First-principles data

At the HSE06 level, Ni4Pt3Co3Fe2 [No. 2] (remark: doubtful: it includes the strain energy of another functional's geometry) shows an E_f of -0.3 eV/atom.
At the PBEsol level, MoCo3Ge4 [R3] shows an E_f of -0.2 eV/atom.
According to PET-MAD-S 1.6+D3(BJ) (machine-learned potential), W2S3Se [P21/m] has an E_f of -0.9 eV/atom.
According to PET-MAD-S 1.6 (machine-learned potential), GaIn2La6Ge [No. 22] has an E_f of -0.6 eV/atom.
At the r2SCAN+rVV10+SOC level, PbK2SeTe [No. 11] (remark: doubtful: it includes the strain energy of another functional's geometry) shows an E_f of -0.9 eV/atom.
At the r2SCAN+rVV10 level, PbCaBa [No. 129] shows an E_f of -0.8 eV/atom.
At the r2SCAN+rVV10 level, Os2WMo3Te8 [No. 1] (remark: doubtful: it includes the strain energy of another functional's geometry) shows an E_f of -0.2 eV/atom.
According to LAK, Al8Pd4FeMn [No. 10] (remark: doubtful: it includes the strain energy of another functional's geometry) has an E_f of -0.5 eV/atom.
According to HSE06, ZnBe2BaB2O6F2 [No. 147] has an E_f of -2.8 eV/atom.
According to PET-OMat-S (machine-learned potential), CoRhAs2 [P21/m] has an E_f of -0.4 eV/atom.
According to PET-MAD-S 1.6 (machine-learned potential), TlLaIn2Cl6 [R3] has an E_f of -1.7 eV/atom.
At the MACE-MPA-0 (machine-learned potential) level, ScCaSe2 [No. 123] shows an E_f of -1.7 eV/atom.